DFT results

HSE06 run on SrNi2Ge2 in No. 69 finished: calculated band gap = 0.00 eV [lab value: SrNi2Ge2 (ThCr2Si2 type, I4/mmm): band gap = 0 eV (a metal, no gap)]
r²SCAN run on Y2IrGe in P21/m, (010) surface, 8.2 Å film finished: WF = 3.57 eV
optB88-vdW run on Hf2S in P-3m1, (11-20) surface, 10.3 Å film finished: average DOS within approximately ±0.2 eV of the Fermi level = 0.610 states/eV per atom
HSE06 run on NiSi2 in Fm-3m finished: average DOS within approximately ±0.4 eV of the Fermi level = 0.231 states/eV per atom
SevenNet-0 (machine-learned potential) run on Ta2CrC3 in P-3m1, Cu substituting for Cr, 1 in 8 finished: ΔE_sub = 2.46 eV
r²SCAN run on SrScSb(100) slab in No. 129, 6.8 Å slab finished: surface energy γ = 0.81 J/m²
HISS run on MgCu2-type TmAl2 finished: average DOS within approximately ±0.4 eV of the Fermi level = 1.391 states/eV per atom, spin polarisation of the electronic states near the Fermi level = -69.72 %, largest atomic spin magnetic moment = 1.573 μB
r²SCAN run on Hf2TiGa2 in P4/mbm, Li substituting for Ga, 1 in 12 finished: unit-cell parameter a = 6.987 Å, lattice parameter c = 3.771 Å, mean distance between the dopant and its 9 nearest neighbours = 2.781 Å, change in cell volume per atom = 0.163 %
HSE06 run on Ag4HgGe2S7 in No. 9, Ga_{Ge} (site 1 of 2), 1 in every 4 substituted finished: calculated maximum gap around the Fermi energy = 1.554 eV, calculated highest occupied to lowest unoccupied eigenvalue gap = 0.000 eV
GGA-PBEsol run on Ni6AuAg3InSn in No. 156 finished: aggregate shear-wave velocity V_S = 2.126 km s⁻¹, θ_D from elastic constants = 284.9 K
PBEsol+SOC run on strontium pyroniobate (Sr2Nb2O7) in No. 12, V_{Nb} (q = 0), 33 atoms/cell (remark: doubtful: the run may have ended in a false, metastable or unconverged electronic or spin state) finished: total spin moment per cell = 1 μB, largest atomic spin magnetic moment = 0.611 μB, magnitude of the largest atomic orbital magnetic moment = 0.010 μB
GGA-PBEsol run on InTaO3 in No. 12 finished: unit-cell parameter a = 9.598 Å, b = 8.273 Å, lattice parameter c = 8.328 Å, ρ = 7.005 g cm⁻³, average nearest-neighbor distance = 2.000 Å, lattice parameter β (conventional cell) = 99.61 degrees
r2SCAN+SOC run on SrTiPt2Al in I-4m2, Ge substituting for Al, 1 in 5 finished: ΔE_sub = 0.53 eV
MACE-MPA-0 (machine-learned potential) run on ordered In0.75Ga0.25As in No. 221 finished: ΔE_f = -0.02 eV per atom
rev-vdW-DF2 run on Sc2CS(11-20) slab in No. 194, 6.8 Å slab finished: conduction band minimum below the vacuum level = 3.43 eV
GGA-PBEsol run on TiW in Cmme, (110) surface, 6.4 Å film finished: WF = 3.90 eV
HSE06 run on BeZnSiGeAs4 in No. 5 (remark: doubtful: it includes the strain energy of another functional's geometry) finished: energy of mixing ΔE_mix (reference states: BeZnSi2As4 and BeZnGe2As4, both in space group C2) = 1.266 meV/atom
optB88-vdW run on Pb3CdS4(100) slab in No. 44, 10.1 Å slab finished: calculated E_g (direct) = 0.951 eV
AM05 run on ordered Sn0.5Si0.25Ge0.25 in No. 186 finished: average DOS within approximately ±0.4 eV of the Fermi level = 0.041 states/eV per atom
r²SCAN run on Ir2AuTe4 in No. 227 finished: unit-cell parameter a = 11.25 Å
HSE06 run on La5NS4 in I4/mmm, (110) surface, 11.5 Å film finished: WF = 1.78 eV
HSE06 run on Mg2Sc3Zr in No. 123 finished: bulk modulus K = 57 GPa
GGA-PBEsol run on LiErS2 in No. 166 finished: magnetic moment = 0.75 μB/atom
r²SCAN run on PtAu in No. 129, Pt_{Au} (q = 0), 36 atoms/cell finished: average DOS within approximately ±0.4 eV of the Fermi level = 0.851 states/eV per atom